## substrate-free ZrO₂ film 8 cation layers thick, cut parallel to the (011) plane of the monoclinic P21/c crystal, surface loading of 1 HF for every 38 Å² of each face
r²SCAN on r²SCAN+rVV10 geometries results
remark: not checked against measurements; sensitive to the arrangement of H
abs. face-to-face vacuum-level offset: 0.00 eV

## free-standing (010) slab of polar orthorhombic (Pca21) HfO₂ with 6 cation layers, polar axis [001], HF-covered surfaces (1 HF/26 Å² each)
HSE06 on r²SCAN+rVV10 geometries results
remark: not checked against measurements; sensitive to the arrangement of H
abs. face-to-face vacuum-level offset: 0.00 eV
ionisation potential shift relative to the clean slab (measured from the bulk valence band maximum, averaged over the two faces): 0.51 eV

## unsupported (112) nanosheet comprising 8 cationic layers of t-Hf₀.₅Zr₀.₅O₂ (P42/nmc), indices based on a 3.6 × 3.6 × 5.2 Å unit cell, alternating Hf/Zr layers, 1 NH substituted for O per 37 Å² on each side
PBEsol on r²SCAN+rVV10 geometries results
remark: not checked against measurements; it may have no barrier to the lower form; sensitive to the arrangement of H; only metastable
abs. face-to-face vacuum-level offset: 0.61 eV

## freestanding anatase (I41/amd) TiO₂ (001) slab with 6 cation layers, 2×2 supercell, 8 H₂O adsorbed on each surface per 57 Å² cell
PBEsol on r²SCAN+rVV10 geometries results
remark: not checked against measurements; some molecules are loosely bound and turn easily; sensitive to the arrangement of H
abs. face-to-face vacuum-level offset: 0.00 eV